Formula  Symmetry  System  Functional  Ionization energy [eV]
gallium oxide  -  (100) film, approx. thickness 12 Å, In instead of the outermost Ga  SCAN  7.06
Pb₂Bi₂Te₅ (0 1 0)  Cm, #8  slab thickness = 6.3 Å  HSE06@PBE  4.88